crystal & space group & system & method & remark & result \\
\hline
gaseous MoBr4⁺ & - & doublet, cation of: molybdenum tetrabromide & ωB97X-D3(BJ) & - & zero-point energy correction 0.112 eV; lowest harmonic wavenumber ν̃_min 31 cm⁻¹; maximum harmonic vibrational wavenumber 402 cm⁻¹ \\
the aqueous cleavage of the Si-N bond of Si(OH)3-NHSiH3 (a cluster model of silicon nitride) by OH⁻ with N(CH3)4⁺ & - & 3 further explicit waters, etchant at 1 mol/L, its parts already together, associative path & ωB97M-V/SMD//B3LYP-D4 & this method missed its lab check & free energy of the pre-reaction complex with respect to the isolated reactants at 25 °C -20.1 kJ mol⁻¹; G$_{rel}$ of the 1st TS (forming Si–O bond, 25 °C, zero at separated reactants) 29.9 kJ mol⁻¹; free energy of intermediate 1 (adduct) at 25 °C with respect to the separated reactants -1.1 kJ mol⁻¹; Gibbs free energy of the second transition state (H transfer) relative to the separated reactants at 25 °C 39.1 kJ mol⁻¹; ΔG of the second intermediate vs. separated reactants (adduct, 25 °C) 28.0 kJ mol⁻¹; ΔG$_{PC}$ relative to isolated reactants (T = 25 °C) -43.4 kJ mol⁻¹ \\
amorphous InGaZnO4 & - & O atom (bonded to 2 In and 2 Zn; 3.44 Å from the defect) at interstitial H (charge +1; as a hydroxyl; nearest metals Ga at 2.5 Å, Zn at 2.6 Å, Zn at 2.7 Å, In at 2.7 Å and Zn at 3.1 Å) & DFT (r2SCAN) & not checked against measurements; a learned potential made the glass; without the cell's charged background, about 0.2 eV higher per unit of positive charge; with the core hole its sign may differ & ΔE$_B$(O 1s, initial state) with respect to the pristine-film O average 0.56 eV; initial-state O 1s core-level binding energy shift relative to the same atom in the defect-free structure 0.10 eV \\
Hdmpd adsorbed on Ru(10-11) & - & Hdmpd: 2,4-dimethyl-1,3-pentadiene & r²SCAN+rVV10//rev-vdW-DF2 & the same calculation in rev-vdW-DF2 missed its lab check & surface binding energy of the adsorbate, E$_b$ (negative if bound) -3.20 eV; E$_{form}$ using CH$_4$ gas and H$_2$ gas as references 4.01 eV \\
substitutional N at the O site in a-InGaZnO with In:Ga:Zn = 2:1:1 & - & O site, original bond lengths 1.98 Å (Zn) and 2.07, 2.15, 2.28 Å (In) & HISS & a learned potential made the glass; not checked against measurements, and a related check on crystals missed; one site in one model & reaction energy ΔE for V_O (charge 0) + ½N$_2$ → filled site (charge -1) with E$_F$ at the conduction band minimum (negative if favourable) 0.63 eV; reaction energy ΔE for V_O (charge +2) + ½N$_2$ → filled site (charge -1) with E$_F$ at the conduction band minimum (negative if favourable) -0.28 eV \\
amorphous HfO$_2$ film surface with an areal OH density of 6.7/nm² & - & reaction O-[C4H12NSi]* + HfCp(OMe)3 → O-Hf(C5H5)(OMe)2* + [C4H12NSi]OMe (HfCp(OMe)3 = (cyclopentadienyl)trimethoxohafnium) at a full inhibitor layer of bis(dimethylamino)dimethylsilane (bound by SiMe2(NMe2)2 + H* → SiC4H12N* + C2H7N; 1.7 per nm²), less one molecule per cell,, supercell area 1.19 nm², p$_{gas}$ = 10 Pa & transition-state theory on r²SCAN+rVV10 & not checked against measurements; one patch of a glass that a learned potential made; with estimated vibrations & log10 of the site-normalized net reaction rate in s⁻¹ at 150 °C, with competing channels neglected -10.2; log10 of the site-normalized net reaction rate in s⁻¹ at 250 °C, with competing channels neglected -6.7; log10 of the site-normalized net reaction rate in s⁻¹ at 350 °C, with competing channels neglected -6.7 \\
amorphous Al2O3 & - & reaction Al-O + HCl → Al-Cl + H-O of one molecule with one Al-O bond, at one 1.77 Å bond picked for a low transition state, with the attacked Al bonded to 4 O, and the leaving O to 3 Al at angles of 91° and 138° to the bond & r²SCAN+rVV10 & a learned potential made the glass; other bonds change too & ΔZPE of the pre-reaction complex (vs. free molecule + bare glass) 0.07 eV \\
Σ21 (111) twist grain boundary in fcc Ir & - & - & RPBE & not checked against measurements & W$_{sep}$ 3.39 J/m2 \\
gas-phase reaction [InMe2Br]2 → 2 InMe2Br & - & - & r²SCAN-D4//PBE0-D3(BJ) & - & ΔH$_{diss}$(298 K) 125.9 kJ mol⁻¹ \\
MoO(PhEt) adsorbed on Mo(110) & - & PhEt: ethylbenzene & rev-vdW-DF2 & this method missed its lab check & ΔE$_{form}$ (ref. Mo(s), CH$_4$(g), H$_2$O(g), H$_2$(g)) 4.28 eV \\
isolated neutral Br–Te atom pair & - & lowest state identified, negative values mean the tellurium end is negative & scalar-relativistic r²SCAN & - & dipole moment at R = 0.3 Å -3.58 D; dipole moment at R = 0.35 Å -2.41 D; dipole moment at R = 0.4 Å -1.74 D; dipole moment at R = 0.45 Å -3.04 D; dipole moment at R = 0.5 Å -1.24 D; dipole moment at R = 0.6 Å -0.90 D \\
single Ti atom on freestanding pristine monolayer 1H-MoTe$_2$ & - & - & RPBE on r²SCAN+rVV10 geometries & the same calculation in r2SCAN+rVV10 missed its lab check & E$_b$ at the lowest-energy site, relative to the free atom (positive = bound) 3.98 eV; energy at the penetration transition state, referenced to the free atom -0.88 eV \\
Zr$_2$Al & I4/mcm & - & r²SCAN+SOC + Boltzmann transport & the same calculation in r2SCAN missed its lab check; the mean free path is too short for Boltzmann transport to be reliable & electron mean free path λ along a at 295 K, from the ρλ product and the phonon-limited resistivity 2.93 nm; electron mean free path λ along c at 295 K, from the ρλ product and the phonon-limited resistivity 3.03 nm; a-axis electron mean free path at 295 K (current-weighted average) 3.17 nm; current-weighted electron mean free path along the c axis at 295 K 3.47 nm \\
the first intermediate in the aqueous cleavage of the Si-N bond of Si(NH2)2(OH)-NHSiH3 (a cluster model of silicon nitride) by water (helped by H2SO4) & - & 3 further explicit waters, etchant at 1 mol/L, its parts already together, associative path; at this point: adduct & B3LYP-D4/C-PCM & - & length of the Si–N bond to the leaving group 1.709 Å \\
MgO & Fm-3m & P on O's site, charge +1, spin 1, about D3d symmetry & DD-PBE0 on HSE06 geometries & - & N↑ − N↓ summed over all Mg atoms 0.25 electrons; N↑ − N↓ summed over all O atoms 0.55 electrons; N↑ − N↓ summed over all P atoms 1.20 electrons \\
gaseous GeCl3(NC4H8)⁻ & - & doublet, anion of: trichloro(pyrrolidino)germane & ωB97X-D3(BJ) & - & maximum Cl-Ge-N angle 102 degrees \\
amorphous In-Ga-Zn oxide (In:Ga:Zn = 5:1:3) & - & In atom (with a share of the trapped electrons; neighbours O at 2.12, 2.14 and 2.30 Å; nearest metal Ga at 2.71 Å; 2.6 Å from the defect) at an O vacancy holding one H (charge -1; as H on metal; the missing O was bonded to 1 Ga and 2 Zn; nearest metals Zn at 2.0 Å, Zn at 2.0 Å, Ga at 2.1 Å, In at 2.6 Å and Ga at 3.3 Å) & LAK ΔSCF on r²SCAN geometries & not checked against measurements; a learned potential made the glass; metals trap two of the electrons, and in HSE06 such forms are almost never as stable as charge +1; without the cell's charged background, about 0.2 eV higher per unit of positive charge & ΔE$_B$(In 3d) with respect to the pristine-film In average -0.06 eV \\
electron-impact ion-pair formation from gas-phase N$_2$O giving N⁺ and NO⁻ & - & parent molecule: nitrous oxide & CCSD(T)//ωB97X-D3(BJ) & not checked against measurements & thermodynamic threshold (T = 0 K) 19.28 eV \\
NH$_2$/NH-terminated β-Si$_3$N$_4$(0001) (6.0 NH$_2$ nm⁻², 6.0 NH nm⁻²) & - & reaction N-MoCl4* + N2H4 → N-MoCl3(NHNH2)* + HCl (co-reactant's ligand exchange; following N-H* + MoCl5 → N-MoCl4* + HCl; the grafted Mo is bonded to one N of the surface; one surface proton has also moved), surface supercell of 1.50 nm² & rev-vdW-DF2//r²SCAN+rVV10 & r2SCAN+rVV10 missed its lab check on barriers; a lower path may exist; the saddle may be that of another motion & activation energy with respect to the adsorbed reactant 1.10 eV; transition-state energy relative to the separated reactants 0.18 eV; reverse barrier height with respect to an intermediate 0.71 eV; overall barrier height, largest energy difference between any state and a later, higher one, counting desorption 1.44 eV \\
c-Si & - & zinc on a lattice site adjacent to the fluorine interstitial ($\mathrm{Zn_{Si}}$–$\mathrm{F_{i}}$), charge +1, spin 1, about Cs symmetry, nucleus: F with 1 Si at 1.64 Å and 1 Zn at 2.09 Å, part of the defect, 3.1 Å from the atom with the most spin & hybrid DFT (HSE06) & the ground state is unsure; not fully relaxed; sensitive to the k-mesh; in a test radical the isotropic part was over 25% off the all-electron value & isotropic ¹⁹F hyperfine coupling constant -9.19 MHz; anisotropic hf coupling A$_{aniso}$ of ¹⁹F (A∥ = A$_{iso}$ + 2A_aniso) -3.61 MHz \\
an O vacancy in amorphous In-Ga-Zn oxide (In:Ga:Zn = 2:1:2) & - & 27 sampled sites that can trap electrons, Fermi level at the conduction band minimum & DFT (r2SCAN) & a learned potential made the glass; not checked against measurements & percentage of sites whose stable charge state is +2 85 %; percentage of sites whose stable charge state is 0 15 % \\
isolated neutral Te–Pb atom pair & - & head-on impact, CM-frame energies, lowest electronic state obtained & scalar-relativistic CCSD(T) & not checked against measurements & distance of closest approach at 300 eV 1.051 Å \\
BuNH2 adsorbed on bare monoclinic WO3(001) & - & molecular adsorption, coverage 0.92 nm⁻² & r²SCAN+rVV10 & - & E$_{def}$,surf 0.32 eV; adsorbate deformation energy 0.06 eV; E$_{int}$ between the deformed adsorbate and surface -2.26 eV; change in nonlocal dispersion energy on adsorption -0.47 eV \\
Ni substituting for W at the Σ7 (321)[-111] symmetric tilt grain boundary in bcc W & - & GB coverage of one Ni atom per 0.38 nm², uniaxial strain along the GB normal at 0 K with no lateral strain, 60-site bicrystal supercell, shortest dimension 5.5 Å, 13 Å between GBs, zero strain at the solute-free bicrystal length, positive in tension & RPBE & - & normal stress under 0% tensile strain 5.8 GPa; normal stress under 3% tensile strain 15.4 GPa; normal stress under 6% tensile strain 23.0 GPa; normal stress under 9% tensile strain 28.4 GPa; normal stress under 9.75% tensile strain 29.2 GPa \\